Calculated properties

Crystal  Symmetry  System  Theory  Remark  Substitution energy [eV]
Pt2S2SeTe  Pm, #6  substitutional Sb on the Te site, 1 in 8  PBE+D3(BJ)  -  -0.15
W3MoS4Te4  Pm, #6  substitutional As on the S site (site 2 of 4), 1 in 8  LDA  doubtful: it includes the strain energy of another functional's geometry  1.57
cadmium platinum fluoride CdPtF6  R-3, #148  substitutional Sn on the Pt site, 1 in 4  MACE-MPA-0 (machine-learned potential)  -  -5.75
Cd3ZnTe4  P-43m  Cl substituting for Te, 1 in 16  GGA-PBE  -  0.28
Sn3N4  P31c  C substituting for N (site 4 of 4), 1 in 16  r²SCAN  -  2.67
In2GaPAs2  P3m1, #156  substitutional Si on the In site (next to 3 As and 1 P), 1 in 8  GGA-PBE  -  0.61
Pd2Te2SeS  P3m1, #156  substitutional I on the Se site (site 2 of 2), 1 in 6  PBE+D3(BJ)  -  0.23
zirconium pentatelluride  Cmcm, #63  substitutional Mo on the Zr site, 1 in 6  vdW-DF-cx  doubtful: it includes the strain energy of another functional's geometry  3.37